First-principles data

Formula & System & Functional & Remark & Result \\
\hline
4H-silicon carbide & Mg-Mg pair (Mg$_{Si}$–Mg$_{Si}$), 4H polytype, charge +1, spin 5/2, on the hexagonal site of Si and the quasi-cubic site of Si, about Cs symmetry, nucleus: C with 3 Si at 1.85 Å and 1 Mg at 2.11 Å, 3.24 Å from the atom with the most spin & HSE06 & - & A$_{iso}$(¹³C) 7.96 MHz; anisotropic ¹³C HFC A$_{aniso}$ (A∥ = A$_{iso}$ + 2A_aniso) 7.25 MHz; atomic spin population (Voronoi partitioning) 0.392 electrons; atomic s spin population ρ$_s$ (PAW sphere) 0.013 electrons; integrated p spin density inside the atomic PAW sphere 0.217 electrons \\
cubic diamond (carbon) & S-S pair (S$_{C}$–S$_{C}$), charge -1, spin 1/2, about Cs symmetry, nucleus: C with 4 C at 1.48 to 1.56 Å, 2.43 Å from the atom with the most spin, mean of 2 alike & r2SCAN on HSE06 geometries & in a test radical the isotropic part was over 25% off the all-electron value & A$_{iso}$(¹³C) 36.1 MHz; anisotropic ¹³C HFC A$_{aniso}$ (A∥ = A$_{iso}$ + 2A_aniso) 1.77 MHz \\